{"formula": "Ni2FeSbO6", "sg": "R3, no. 146", "case": "(01-12) face", "xc": "r²SCAN+U", "remark": "may be polar", "surface formation energy [J/m²]": 1.48}
{"formula": "Ag3CuTeS", "sg": "P21", "case": "(101) surface", "xc": "r²SCAN+rVV10", "surface formation energy [J/m²]": 0.44}
{"formula": "Pd3TiS4", "sg": "Pm-3n", "case": "(310) surface", "xc": "GGA-PBEsol", "remark": "perhaps lowered by a distortion", "surface formation energy [J/m²]": 0.38}
{"formula": "Hf2Se3", "sg": "Fddd, no. 70", "case": "(111) face", "xc": "r²SCAN", "surface formation energy [J/m²]": 0.57}